Calculated properties

Within vdW-DF-C09, an AsTaTe(100) slab (Immm, #71) (7.1 Å thick layer) is found to have a D(E) averaged from about 0.2 eV below to about 0.2 eV above E_F of 0.599 states/eV per atom.

Within DFT-HSE06, O₈Sn₃Zr (Immm, #71) is found to have a hole effective mass (harmonic mean over directions) of 1.571 m₀ and a mixing energy relative to SnO₂ and ZrO₂ in the P42/mnm structure of 20.51 meV atom⁻¹.

Within DFT-r2SCAN, an Ag₃W₅(100) slab (Immm, #71) (8.3 Å thick layer) is found to have a work function of 4.1 eV.

C₅Hf₃NSc₂Y (P1, #1) was studied in DFT-PBEsol, where its D(E) averaged from about 0.4 eV below to about 0.4 eV above E_F equals 0.374 states/eV per atom and its mixing energy relative to YSc₂Hf₃N₆ and YSc₂Hf₃C₆ in the C2/m structure equals -32.92 meV atom⁻¹.

PdRuTi₄ (P4/mmm, #123) was studied in DFT-PBEsol, where its lowest zone-centre optic mode frequency (negative when imaginary) equals 106.0 cm-1.

Within DFT-r2SCAN, a neutral H interstitial defect in AlGaMn (P4₂/mmc, #131) (24-atom supercell) is found to have a D(E) averaged from about 0.4 eV below to about 0.4 eV above E_F of 0.402 states/eV per atom, a spin polarisation of the electronic states near the Fermi level of -13.38 %, a cell spin magnetic moment of 15.66 Bohr magnetons and a largest local spin magnetic moment μ_spin of 2.612 Bohr magnetons.

A neutral vacant Al site (site 2 of 2) in Al₂BaPt (R3m, #160) (32-atom supercell, referenced to the pure elements) was studied in DFT-PBEsol (remark: doubtful), where its E_f equals 1.1 eV.

Ca₂CuGe₄Zn₁₁ (I4/mmm, #139) was studied in DFT-PBEsol, where its K_0 equals 79 GPa.

Within DFT-r2SCAN, a vanadium-for-Ta substitution in Ni₃Ta (P6₃/mmc, #194) (substituted fraction x = 1/6) is found to have a lattice parameter a of 5.066 Å, a cell length c of 4.248 Å, a mean distance between the dopant and its 12 nearest neighbours of 2.532 Å and a relative change in mean atomic volume of -1.449 %.

Within r²SCAN+SOC, a HfN₂Sc(112̄0) slab (R3̄m, #166) (9.5 Å thick layer) is found to have a D(E) averaged from about 0.2 eV below to about 0.2 eV above E_F of 0.456 states/eV per atom.

A slab cut parallel to the (001) plane of Nb₈Pd (≈14-Å-thick layer, film plane {110} in the underlying cubic frame) was studied in DFT-HSE06, where its theoretical band-gap energy equals 0.0 eV.

A P-for-O substitution (site 1 of 3) in NaH₃N₂C₂O₃ (P2₁/m, #11) (substituted fraction x = 1/12) was studied in DFT-r2SCAN, where its cell spin magnetic moment equals 1 Bohr magnetons and its largest local spin magnetic moment μ_spin equals 0.249 Bohr magnetons.